orthorhombic TaRh in No. 51 by r2SCAN -> electronic DOS in a window of about ±0.2 eV centered on the Fermi energy 0.827 states/eV per atom, average electron speed at the Fermi level 4.539 10⁵ m/s
Y4SnPTe2 in P2/m by SevenNet-0 (machine-learned potential) -> volume per atom 28.1 A^3/atom
tetragonal CoIr2Zn in No. 99 by PBEsol -> total magnetic moment per atom 0.25 μB/atom
orthorhombic MgSc3N in No. 65 by r2SCAN (remark: doubtful: the average over energy may be far from the value at the Fermi level itself, and can even change the other way) -> electronic DOS in a window of about ±0.2 eV centered on the Fermi energy 0.662 states/eV per atom
orthorhombic ordered In0.25Al0.75As in No. 69 by MACE-MPA-0 (machine-learned potential) -> volume per atom 19.8 A^3/atom
hexagonal KScS2 in No. 194 by revM06 -> theoretical minimum direct energy gap 5.315 eV
tetragonal Hg3Sn2Se5 in No. 139, on the lattice of Pb3Sn2Se5 by r2SCAN -> electronic DOS in a window of about ±0.2 eV centered on the Fermi energy 0.280 states/eV per atom
rhombohedral ordered Si3.5Ge0.5C3 in No. 160 by GFN1-xTB (tight binding) -> electronic DOS in a window of about ±0.4 eV centered on the Fermi energy 0.228 states/eV per atom